DFT results

compound, case, functional, remark, result
a-InZnO (In:Zn = 1:1), "O atom (bonded to 2 In and 2 Zn at 2.00 to 2.32 Å), pristine, quenched model 2", LAK on r²SCAN geometries, such values missed their lab check; a learned potential made the glass, electric quadrupole coupling constant C_Q of the O-17 nucleus -2.39 MHz
a-Ga2O3, "O atom (bonded to 3 Ga; 3.54 Å from the defect) at interstitial H (charge -1; as H on metal; nearest metals Ga at 1.5 Å, Ga at 2.9 Å, Ga at 2.9 Å, Ga at 3.0 Å and Ga at 3.3 Å)", r2SCAN, such values missed their lab check; a learned potential made the glass; usually not the lowest form at this charge, electric quadrupole coupling constant C_Q of the O-17 nucleus 5.93 MHz; η (EFG) 0.06
a-InGaZnO (In:Ga:Zn = 1:3:2), "O atom (bonded to 1 In and 2 Zn; 3.05 Å from the defect) at an O vacancy (charge +2; the missing O was bonded to 1 In, 1 Ga and 1 Zn; nearest metals Zn at 2.4 Å, In at 2.9 Å, Ga at 3.2 Å, Ga at 3.3 Å and Ga at 3.4 Å)", r2SCAN, such values missed their lab check; a learned potential made the glass, electric quadrupole coupling constant C_Q of the O-17 nucleus 4.40 MHz; η (EFG) 0.77
a-InGaZnO (In:Ga:Zn = 1:1:2), "O atom (bonded to 2 Ga and 1 Zn; 2.77 Å from the defect) at an O vacancy (charge 0; the missing O was bonded to 1 Ga and 2 Zn; nearest metals Ga at 1.5 Å, Zn at 1.6 Å, Zn at 2.0 Å, Zn at 3.5 Å and Zn at 3.6 Å)", r2SCAN, such values missed their lab check; a learned potential made the glass, electric quadrupole coupling constant C_Q of the O-17 nucleus 6.02 MHz; η (EFG) 0.10
a-InGaZnO (In:Ga:Zn = 3:1:1), "O atom (bonded to 1 In and 2 Ga; 3.53 Å from the defect) at interstitial H (charge -1; as a hydroxyl; nearest metals Zn at 2.3 Å, Zn at 2.5 Å, In at 2.5 Å, In at 2.8 Å and Ga at 3.0 Å)", r2SCAN, "such values missed their lab check; a learned potential made the glass; metals trap two of the electrons, and in HSE06 such forms are almost never as stable as charge +1; includes a lasting rearrangement of the glass", electric quadrupole coupling constant C_Q of the O-17 nucleus 6.01 MHz; η (EFG) 0.61
amorphous InGaZnO4 quenched at 270 K/ps, "O atom (bonded to 2 In and 1 Ga; to 2 In, 1 Ga and 1 Zn without the defect; 3.37 Å from the defect) at an O vacancy (charge +2; the missing O was bonded to 2 In and 1 Ga; nearest metals Ga at 2.1 Å, In at 2.4 Å, In at 2.8 Å, Ga at 3.5 Å and In at 3.8 Å)", LAK on r²SCAN geometries, "such values missed their lab check; a learned potential made the glass; includes a lasting rearrangement of the glass; the sign means little, as η is near 1", electric quadrupole coupling constant C_Q of the O-17 nucleus -4.68 MHz
a-InGaZnO (In:Ga:Zn = 2:1:1), "O atom (bonded to 2 In and 1 Zn; to 3 In and 1 Zn without the defect; 1.92 Å from the defect) at an O vacancy (charge +2; the missing O was bonded to 3 In and 1 Zn; nearest metals In at 2.1 Å, In at 2.4 Å, Zn at 2.5 Å, In at 2.8 Å and Zn at 3.1 Å)", LAK on r²SCAN geometries, such values missed their lab check; a learned potential made the glass; includes a lasting rearrangement of the glass, electric quadrupole coupling constant C_Q of the O-17 nucleus 3.99 MHz
amorphous In-Ga oxide (In:Ga = 1:1), "O atom (bonded to 1 In and 2 Ga; 2.75 Å from the defect) at an O vacancy holding one H (charge +1; as H on metal; the missing O was bonded to 3 In and 1 Ga; nearest metals Ga at 1.8 Å, In at 2.3 Å, In at 2.4 Å, Ga at 3.2 Å and In at 3.3 Å)", r2SCAN, such values missed their lab check; a learned potential made the glass, electric quadrupole coupling constant C_Q of the O-17 nucleus 5.49 MHz; η (EFG) 0.28
a-InZnO (In:Zn = 5:1), "O atom (bonded to 3 In and 1 Zn; 3.14 Å from the defect) at an O vacancy (charge 0; the missing O was bonded to 4 In; nearest metals In at 2.0 Å, In at 2.1 Å, In at 2.3 Å, In at 2.4 Å and In at 3.5 Å)", LAK on r²SCAN geometries, such values missed their lab check; a learned potential made the glass; it may ionize in a larger cell, electric quadrupole coupling constant C_Q of the O-17 nucleus 1.95 MHz
a-InGaZnO (In:Ga:Zn = 1:2:1), "O atom (bonded to 1 In, 1 Ga and 1 Zn; 2.69 Å from the defect) at an O vacancy (charge +2; the missing O was bonded to 3 In; nearest metals In at 2.3 Å, In at 2.5 Å, In at 2.7 Å, Ga at 3.3 Å and Ga at 3.9 Å)", r2SCAN, such values missed their lab check; a learned potential made the glass, electric quadrupole coupling constant C_Q of the O-17 nucleus 5.73 MHz; η (EFG) 0.18
amorphous In-Ga oxide (In:Ga = 1:5), "O atom (bonded to 1 In and 3 Ga; 3.67 Å from the defect) at interstitial H (charge +1; as a hydroxyl; nearest metals Ga at 2.4 Å, Ga at 2.6 Å, In at 2.7 Å, Ga at 2.9 Å and Ga at 3.6 Å)", HSE06 on r²SCAN geometries, "such values missed their lab check; a learned potential made the glass; the sign means little, as η is near 1", electric quadrupole coupling constant C_Q of the O-17 nucleus -1.72 MHz
amorphous In-Ga-Zn oxide (In:Ga:Zn = 1:3:6), "O atom (bonded to 1 In, 1 Ga and 1 Zn; 3.11 Å from the defect) at an O vacancy holding one H (charge -1; as H on metal; the missing O was bonded to 1 In and 2 Zn; nearest metals Zn at 1.8 Å, In at 2.1 Å, Zn at 2.8 Å, Zn at 2.8 Å and Zn at 3.0 Å)", HSE06 on r²SCAN geometries, "such values missed their lab check; a learned potential made the glass; it may ionize in a larger cell; metals trap two of the electrons, and in HSE06 such forms are almost never as stable as charge +1", electric quadrupole coupling constant C_Q of the O-17 nucleus 5.46 MHz
a-InGaZnO (In:Ga:Zn = 3:1:2), "O atom (bonded to 4 In at 2.07 to 2.54 Å), pristine, quenched model 2", LAK on r²SCAN geometries, such values missed their lab check; a learned potential made the glass, electric quadrupole coupling constant C_Q of the O-17 nucleus 2.94 MHz
amorphous In-Zn oxide (In:Zn = 1:3), "O atom (bonded to 1 In and 3 Zn; 4.00 Å from the defect) at an O vacancy (charge 0; the missing O was bonded to 2 In and 1 Zn; nearest metals Zn at 1.6 Å, In at 1.9 Å, In at 2.3 Å, Zn at 2.7 Å and Zn at 3.1 Å)", r2SCAN, such values missed their lab check; a learned potential made the glass; it may ionize in a larger cell, electric quadrupole coupling constant C_Q of the O-17 nucleus 3.09 MHz; η (EFG) 0.55
amorphous In-Ga oxide (In:Ga = 3:1), "O atom (bonded to 3 In and 1 Ga at 2.02 to 2.36 Å), defect-free, quenched sample 1", LAK on r²SCAN geometries, such values missed their lab check; a learned potential made the glass, electric quadrupole coupling constant C_Q of the O-17 nucleus -2.46 MHz
amorphous In-Ga-Zn oxide (In:Ga:Zn = 4:2:3), "O atom (bonded to 3 In and 1 Zn; 2.81 Å from the defect) at interstitial H (charge +1; as a hydroxyl; nearest metals Zn at 2.3 Å, In at 2.6 Å, In at 2.6 Å, Zn at 2.6 Å and In at 3.0 Å)", r2SCAN, such values missed their lab check; a learned potential made the glass; the structure isn't a minimum in HSE06; includes a lasting rearrangement of the glass, electric quadrupole coupling constant C_Q of the O-17 nucleus 2.34 MHz; η (EFG) 0.18
a-InGaZnO (In:Ga:Zn = 10:1:1), "O atom (bonded to 3 In and 1 Ga; 3.48 Å from the defect) at an O vacancy holding one H (charge +1; as H on metal; the missing O was bonded to 4 In; nearest metals In at 2.2 Å, In at 2.2 Å, In at 2.5 Å, In at 3.1 Å and Zn at 3.4 Å)", r2SCAN, "such values missed their lab check; a learned potential made the glass; the sign means little, as η is near 1", electric quadrupole coupling constant C_Q of the O-17 nucleus 2.22 MHz; η (EFG) 0.91
amorphous In-Zn oxide (In:Zn = 1:2), "O atom (of a hydroxyl; neighbours Zn at 1.98 Å (which has 4 O), Zn at 2.10 Å (5 O), Zn at 2.14 Å (5 O); H at 0.986 Å; 0.99 Å from the defect) at interstitial H (charge -1; as a hydroxyl; nearest metals Zn at 2.3 Å, Zn at 2.6 Å, Zn at 2.6 Å, Zn at 2.6 Å and Zn at 2.7 Å)", r2SCAN, "such values missed their lab check; a learned potential made the glass; it may ionize in a larger cell; metals trap two of the electrons, and in HSE06 such forms are almost never as stable as charge +1; the sign means little, as η is near 1", electric quadrupole coupling constant C_Q of the O-17 nucleus -4.94 MHz; η (EFG) 0.93
a-InGaZnO (In:Ga:Zn = 1:1:4), "O atom (bonded to 3 Zn; 3.17 Å from the defect) at an O vacancy (charge +2; the missing O was bonded to 1 In and 3 Zn; nearest metals Zn at 1.9 Å, Zn at 2.1 Å, In at 2.2 Å, Zn at 2.5 Å and Zn at 3.6 Å)", HSE06 on r²SCAN geometries, such values missed their lab check; a learned potential made the glass, electric quadrupole coupling constant C_Q of the O-17 nucleus 5.19 MHz
amorphous In-Ga-Zn oxide (In:Ga:Zn = 5:1:3), "O atom (bonded to 3 In and 1 Zn; 3.33 Å from the defect) at an O vacancy holding one H (charge +1; as H on metal; the missing O was bonded to 2 In and 2 Zn; nearest metals Zn at 1.7 Å, In at 2.5 Å, In at 2.7 Å, Zn at 2.8 Å and Ga at 3.1 Å)", r2SCAN, such values missed their lab check; a learned potential made the glass; includes a lasting rearrangement of the glass, electric quadrupole coupling constant C_Q of the O-17 nucleus 1.78 MHz; η (EFG) 0.36
a-InGaZnO (In:Ga:Zn = 4:1:1), "O atom (bonded to 3 In; 3.86 Å from the defect) at interstitial H (charge +1; as a hydroxyl; nearest metals Zn at 2.5 Å, In at 2.6 Å, Ga at 2.6 Å, In at 2.7 Å and In at 3.0 Å)", r2SCAN, "such values missed their lab check; a learned potential made the glass; the sign means little, as η is near 1", electric quadrupole coupling constant C_Q of the O-17 nucleus 5.16 MHz; η (EFG) 0.94
amorphous In-Ga oxide (In:Ga = 1:2), "O atom (bonded to 2 In and 2 Ga at 2.07 to 2.23 Å), defect-free, quenched sample 2", LAK on r²SCAN geometries, "such values missed their lab check; a learned potential made the glass; the sign means little, as η is near 1", electric quadrupole coupling constant C_Q of the O-17 nucleus 1.78 MHz
a-GaZnO (Ga:Zn = 2:1), "O atom (bonded to 3 Ga at 1.84 to 1.88 Å), pristine, quenched model 1", HSE06 on r²SCAN geometries, such values missed their lab check; a learned potential made the glass, electric quadrupole coupling constant C_Q of the O-17 nucleus 5.82 MHz
a-InGaZnO (In:Ga:Zn = 3:2:1), "O atom (bonded to 2 In and 1 Ga; to 2 In and 2 Ga without the defect; 2.95 Å from the defect) at an O vacancy (charge +2; the missing O was bonded to 2 In and 1 Ga; nearest metals In at 2.0 Å, In at 2.4 Å, Ga at 2.6 Å, Ga at 3.0 Å and Ga at 3.4 Å)", HSE06 on r²SCAN geometries, such values missed their lab check; a learned potential made the glass, electric quadrupole coupling constant C_Q of the O-17 nucleus 4.40 MHz
amorphous In2O3, "O atom (bonded to 3 In; to 4 In without the defect; 1.50 Å from the defect) at an O vacancy (charge +2; the missing O was bonded to 3 In; nearest metals In at 2.1 Å, In at 2.1 Å, In at 2.3 Å, In at 3.5 Å and In at 3.6 Å)", LAK on r²SCAN geometries, such values missed their lab check; a learned potential made the glass; includes a lasting rearrangement of the glass, electric quadrupole coupling constant C_Q of the O-17 nucleus 4.34 MHz
amorphous In-Ga-Zn oxide (In:Ga:Zn = 2:1:3), "O atom (bonded to 1 In and 3 Zn at 1.89 to 2.23 Å), defect-free, quenched sample 1", LAK on r²SCAN geometries, such values missed their lab check; a learned potential made the glass, electric quadrupole coupling constant C_Q of the O-17 nucleus -2.65 MHz